First-principles data

Within r2SCAN, AlBN2 (Pmn21) (-1.5% biaxial strain in the (001) plane) is found to have a mean atomic volume of 8 Å^3/atom.
ordered CdSi0.5Ge0.5P0.5As1.5 (P1) was studied in PET-OMat-S (machine-learned potential), where its lowest Γ-point phonon frequency excluding acoustic modes (imaginary reported as negative) equals 48.45 1/cm.
Rh5Sn (R32) was studied in rSCAN, where its enthalpy of formation equals -0.1 eV/atom.
Au3VSe4 (P-43m) (+0.75% biaxial strain in the (110) plane) was studied in PBEsol (remark: without LO-TO splitting), where its highest-frequency Γ mode without LO–TO splitting equals 284 1/cm.
Within rev-vdW-DF2, SrTl2O2 (R-3m) is found to have a C33 of 38.85 GPa and a C44 of 15.92 GPa.
ordered YScSe0.5S1.5 (Pm) was studied in PBEsol, where its mean atomic volume equals 20 Å^3/atom.
Within HSE06, MoRu5Si4 (P4/mmm) (remark: doubtful) is found to have an electronic DOS in a window of about ±0.2 eV centered on the Fermi energy of 0.212 states/eV per atom.
ordered Ba0.25Sr0.5Ca0.25Se0.25S0.75 (Pm) was studied in PBEsol, where its harmonic average of the effective mass of holes over crystal directions equals 0.486 mₑ, its G_VRH equals 31.15 GPa, its VRH-averaged elastic modulus E equals 77.52 GPa, its highest zone-center phonon frequency of the computed cell equals 243.0 1/cm, its mixing enthalpy with respect to P2/m BaSr2CaSe4 and P2/m BaSr2CaS4 equals 11.11 meV/atom and its νH equals 0.244.
CaRh3Sn2 (P6mm) was studied in PET-OMat-S (machine-learned potential) (remark: without LO-TO splitting), where its highest-frequency Γ mode without LO–TO splitting equals 232 1/cm.
Within PBEsol, Hf4CoP (I422) is found to have an electronic DOS in a window of about ±0.2 eV centered on the Fermi energy of 0.888 states/eV per atom, a G_VRH of 56.25 GPa, a VRH-averaged elastic modulus E of 150.1 GPa, a C11 of 234.4 GPa, a C12 of 136.1 GPa and a C13 of 105.9 GPa.
Within PET-OMat-S (machine-learned potential), Hf4NbVC6 (C2/m) is found to have an enthalpy of formation of -0.8 eV/atom.
ordered Mg0.2Cd0.8S0.4Se0.6 (R3m) was studied in r2SCAN, where its mean atomic volume equals 27 Å^3/atom.
PdPtSn4 (P4/mmm) was studied in r2SCAN, where its mean atomic volume equals 23 Å^3/atom.
Cr4N (Cmmm) (at 2.5 GPa) was studied in SCAN, where its mean atomic volume equals 10 Å^3/atom.
ordered Al0.75Ga0.25P0.5As0.5 (Amm2) (-1.6% uniaxial strain along [100]) was studied in HSE06, where its computed lowest direct band-gap energy E_dir equals 2.087 eV.
MoCu2Au2 (P-3m1) was studied in r2SCAN, where its enthalpy of formation equals 0.2 eV/atom.